DFT results

LiMgN3O6 [R3m] by r2SCAN meta-GGA → volume 11 Å³/atom
Ga2In2TeS3Se2 [P1] by MACE-MPA-0 (machine-learned potential) (remark: without LO-TO splitting) → highest zone-center phonon frequency 347 cm-1
CaHgO2 [P6_3/mmc] by DD-RSH-CAM → calculated band gap 5.2 eV
SrPdO3 [C2/m] by vdW-DF (remark: without LO-TO splitting) → highest zone-center phonon frequency 567 cm-1
cubic Cs2NaAlF6, (001) in-plane biaxial strain of +2%, no out-of-plane cell relaxation by DFT-LDA → energy relative to the unstrained cell 4.001 meV/atom, mean in-plane stress, positive in tension 2.023 GPa
Ba3SrTe2Br4 [Pm] by r2SCAN0 (remark: doubtful: it includes the strain energy of another functional's geometry) → energy of mixing from Sr2TeBr2 and Ba2TeBr2 in the R-3m structure 4.072 meV/atom
Mg3Co2Ga [P4/mmm] by r2SCAN meta-GGA (remark: doubtful: it relaxed to a cell whose proportions differ from the given one's by over 8%; without LO-TO splitting) → highest zone-center phonon frequency 271 cm-1
HfNi2P2 [P-3m1] by vdW-DF-C09 (remark: doubtful: the average over energy may be far from the value at the Fermi level itself, and can even change the other way) → density of states within about 0.2 eV of the Fermi level 0.742 states/eV per atom
BaIrRhO6 [P312], +1% [0001] uniaxial strain, lateral dimensions fixed by SevenNet-0 (machine-learned potential) (remark: without LO-TO splitting) → highest zone-center phonon frequency 588 cm-1
HfAgNiCu [Pmmm] by PET-OMat-S (machine-learned potential) → formation energy 0.0 eV/atom
Zr4AsP [Imma] by HSE06 hybrid DFT → volume 19 Å³/atom
aluminum tetraoxycarbide [Cmc2_1] by GGA-PBEsol (remark: without LO-TO splitting) → highest zone-center phonon frequency 892 cm-1